Computed values

PBEsol ΔSCF on r²SCAN+rVV10 geometries gives an F atom (bonded to Xe) of intact adsorbed XeF2 on bare, unpassivated (101) surface of the anatase polymorph of TiO2 (coverage = 0.86/nm2) (remark: not checked against measurements; at best metastable, as a reacted form is lower; less sure, as electrons probably drifted into a level that the hole pulls down) a F 1s core-electron binding energy shift (ΔCEBE) relative to F bound to Xe in an isolated XeF2 molecule of -0.61 eV.
PBEsol ΔSCF on r²SCAN+rVV10 geometries gives an F atom (in a molecule with no bond to the surface; bonded to Xe; accepting an H bond from O; one of 2 alike) of intact adsorbed XeF2 on amorphous InGaZnO4 with 6.9 OH per nm² (coverage 0.86 per nm²) (remark: not checked against measurements; one small patch, and a learned potential made the glass; the surface is metastable, as it has a lower form; at best metastable, as a reacted form is lower; less sure, as electrons probably drifted into a level that the hole pulls down; a charge-transfer final state, so the main line may lie higher) a F 1s core-electron binding energy shift (ΔCEBE) relative to F bound to Xe in an isolated XeF2 molecule of -1.56 eV.